First-principles data

crystal	space group	functional	shortest distance from Bi to its first shell of neighbours [Å]	longest distance from Bi to its first shell of neighbours [Å]
β-BiI	C2/m	PBE+D3(BJ)	3.039	3.128